Calculated properties

Task: estimate the SCAN+rVV10 result for half-Heusler ScPtSb (space group F4̄3m, No. 216) ((110)-plane biaxial strain: -3%, cell clamped out of plane).
Answer: strain energy 40.80 meV/atom and mean in-plane normal stress in the tension-positive convention -10.98 GPa

Task: estimate the MACE-MPA-0 (machine-learned potential) result for ZnHfS₂O (space group Cc, No. 9).
Answer: Debye characteristic temperature from elastic data 309.0 K